Computed values

formula & space group & theory & DOS at the Fermi level [per eV per atom] \\
\hline
Sr$_{2}$Au$_{5}$Ga$_{2}$ & P4/mmm & r2SCAN & 0.32 \\
Sc$_{4}$CoAu & C2/c & r2SCAN & 0.87 \\
Ba2Mg4AuGe3 & P-4m2 & r2SCAN & 0.23 \\
Ba6SbS2Cl3 & C2/m & r2SCAN+rVV10 & 0.35 \\
YAg2Zn4 & I4/mmm & r2SCAN & 0.29 \\
Sc$_{4}$Ni$_{2}$InSi$_{4}$ & C2/m & r2SCAN & 0.31 \\
SrZn$_{2}$F$_{7}$ & Cmmm & r2SCAN & 0.37 \\
LaCoIrP$_{2}$ & I$\bar{4}$m2 & r2SCAN & 0.55 \\
HfNiIrGa & F$\bar{4}$3m & r2SCAN & 0.16 \\
Sc$_{2}$HfSi$_{2}$ & P4/mbm & r2SCAN & 0.87 \\
Ba8AgAu2N & Cmmm & r2SCAN & 0.87 \\
Y$_{5}$Mg$_{16}$Cu$_{5}$ & Cmcm & r2SCAN & 0.49 \\